First-principles data

crystal	space group	system	method	remark	result	experimental value
molybdenum disulfide	-	2D form, in-plane uniaxial ε = +1.6%, ⊥ shortest lattice translation, other dimensions kept constant	GLLB-SC	-	theoretical smallest direct gap 2.327 eV	-
In4PAsSb2	R3m	+1.5% shear strain between [1-100] and [0001]	DFT (PBEsol)	-	energy relative to the unstrained cell 0.432 meV/atom; shear stress 0.306 GPa	-
Ag3Cu3N2	No. 115	uniaxially strained by -0.75% along [110]	DFT-LDA	-	theoretical smallest direct gap 0.595 eV	-
zinc-blende GaP	F-43m	+1% uniaxial strain along [110]	PW91	-	theoretical band gap 1.50 eV	unstrained GaP (zincblende, F-43m): band gap 2.3 eV (300 K)
InGaSTe	No. 31	uniaxially strained by +3% along [100]	revPBE+D3(BJ)	doubtful	theoretical band gap 0.77 eV	-
CoPt2Ni9	No. 123	-	WC	-	density of states within about 0.4 eV of the Fermi level 1.488 states/eV per atom; spin polarisation near the Fermi level -58.53 %; largest spin moment on one atom 1.870 μB	-
TaNbV2O10	No. 6	-	DFT (PBE)	-	shortest distance from V to its first shell of neighbours 1.640 Å; longest distance from V to its first shell of neighbours 1.990 Å	-
CdSnSbBi	No. 25	under biaxial strain of -1% in the (100) plane	rev-vdW-DF2	-	lattice constant a 4.520 Å; lattice constant b 5.506 Å; lattice constant c 4.565 Å; density 8.213 g/cm³; mean distance to the nearest neighbour 3.053 Å; shortest distance from Sn to its first shell of neighbours 3.015 Å	-
RbCaInP2	P-4m2	-	DFT (PBE)	-	formation energy -0.61 eV per atom	-
PtNiCu2	No. 160	-	optB88-vdW	-	volume 12.9 Å³ per atom	-
In2AlAs3	No. 156	same cell size and shape as In2AlSb3	PET-OMat-S (machine-learned potential)	-	bulk modulus 16 GPa	-
Pb2SiN2Cl2	No. 12	at p = 2 GPa	HSE06 hybrid DFT	-	theoretical band gap 3.33 eV	-